Simulation summary

| Formula | Space group | Functional | Result | experiment |
|---|---|---|---|---|
| KCd2Zn2Sb3 | P63/mmc | r2SCAN+rVV10 | ρ 5.45 g/cm^3; decomposition energy (negative if stable) 19 meV/atom; cohesion energy 2.13 eV atom⁻¹ | - |
| CrO6TiV2 | R3 | r2SCAN+rVV10 | ρ 4.98 g/cm^3; decomposition energy (negative if stable) -6 meV/atom; cohesion energy 6.38 eV atom⁻¹ | - |
| SrLa2Ni3Sn3 | C2/m | r2SCAN | ρ 6.93 g/cm^3; decomposition energy (negative if stable) 30 meV/atom; cohesion energy 4.30 eV atom⁻¹; DOS at the Fermi level 0.64 per eV per atom | - |
| BeCaO4Si | P63 | r2SCAN | ρ 3.03 g/cm^3; decomposition energy (negative if stable) 22 meV/atom; cohesion energy 6.31 eV atom⁻¹ | - |
| Cu3MgMn4O12 | Im-3 | PBE | ρ 5.57 g/cm^3; decomposition energy (negative if stable) 77 meV/atom; cohesion energy 4.65 eV atom⁻¹ | - |
| Cs2I5Pd | P4/mmm | r2SCAN+rVV10 | ρ 4.69 g/cm^3; decomposition energy (negative if stable) 13 meV/atom; cohesion energy 2.68 eV atom⁻¹; DOS at the Fermi level 0.13 per eV per atom | - |
| tripotassium phosphate | I-42m | r2SCAN | ρ 2.54 g/cm^3; decomposition energy (negative if stable) 75 meV/atom; cohesion energy 4.48 eV atom⁻¹ | K3PO4 (Pnma): density 2.6 g/cm³ (298 K) |
| As2BaCoMn | P4/mmm | r2SCAN | ρ 6.21 g/cm^3; decomposition energy (negative if stable) 9 meV/atom; cohesion energy 3.95 eV atom⁻¹; DOS at the Fermi level 0.32 per eV per atom | - |
| PrZn2 | P6/mmm | PBE | ρ 6.70 g/cm^3; decomposition energy (negative if stable) 17 meV/atom; DOS at the Fermi level 1.25 per eV per atom | - |
| Ca2FeO6Os | P21/m | r2SCAN | ρ 6.17 g/cm^3; cohesion energy 5.62 eV atom⁻¹ | - |
| cadmium antimonide | Pbca | r2SCAN+rVV10 | ρ 6.74 g/cm^3; decomposition energy (negative if stable) -40 meV/atom; cohesion energy 2.14 eV atom⁻¹ | density 6.66 g/cm³ |
| AgBa2O6Re | R-3 | r2SCAN | ρ 7.34 g/cm^3; decomposition energy (negative if stable) -9 meV/atom; cohesion energy 5.36 eV atom⁻¹ | - |
| europium(II) hydride | Pnma | r2SCAN | ρ 6.38 g/cm^3; decomposition energy (negative if stable) -42 meV/atom; cohesion energy 2.97 eV atom⁻¹ | - |
| CuF6K2Li | Fm-3m | r2SCAN | ρ 3.54 g/cm^3; decomposition energy (negative if stable) -40 meV/atom; cohesion energy 3.88 eV atom⁻¹ | - |
| B2CFe3Ta3 | P-62m | PBE | ρ 12.72 g/cm^3; decomposition energy (negative if stable) 92 meV/atom; cohesion energy 7.08 eV atom⁻¹; DOS at the Fermi level 0.64 per eV per atom | - |
| Al3Cu7Mg6Si2 | C2/m | r2SCAN | ρ 4.54 g/cm^3; decomposition energy (negative if stable) 32 meV/atom; cohesion energy 3.41 eV atom⁻¹; DOS at the Fermi level 0.21 per eV per atom | - |
| PbSe2 | I4/mcm | r2SCAN+rVV10 | ρ 7.56 g/cm^3; decomposition energy (negative if stable) 30 meV/atom; cohesion energy 3.25 eV atom⁻¹ | - |
| CGaMn2Th | Cmcm | r2SCAN | ρ 8.56 g/cm^3; decomposition energy (negative if stable) -30 meV/atom; cohesion energy 4.96 eV atom⁻¹; DOS at the Fermi level 0.43 per eV per atom | - |
| O6PbSr2Te | C2/m | r2SCAN | ρ 6.59 g/cm^3; decomposition energy (negative if stable) 39 meV/atom; cohesion energy 4.66 eV atom⁻¹ | - |
| CuCoCr4S8 | F-43m | r2SCAN | ρ 4.07 g/cm^3; decomposition energy (negative if stable) 5 meV/atom; cohesion energy 4.21 eV atom⁻¹; DOS at the Fermi level 0.51 per eV per atom | - |
| LaIrGe | P4/nmm | PBE | ρ 10.02 g/cm^3; decomposition energy (negative if stable) 38 meV/atom; cohesion energy 5.89 eV atom⁻¹; DOS at the Fermi level 0.51 per eV per atom | - |
| Ti5As6 | P-31c | r2SCAN | ρ 5.53 g/cm^3; decomposition energy (negative if stable) 43 meV/atom; cohesion energy 4.61 eV atom⁻¹; DOS at the Fermi level 0.46 per eV per atom | - |
| Cu3Au-type InSc3 | - | r2SCAN | ρ 4.48 g/cm^3; decomposition energy (negative if stable) 17 meV/atom; cohesion energy 3.98 eV atom⁻¹; DOS at the Fermi level 0.60 per eV per atom | InSc3 (hexagonal, P63/mmc): density 4.38 g/cm³ |
| Ba3F16Pt3 | P-1 | r2SCAN | ρ 6.45 g/cm^3; decomposition energy (negative if stable) 42 meV/atom; cohesion energy 4.37 eV atom⁻¹ | - |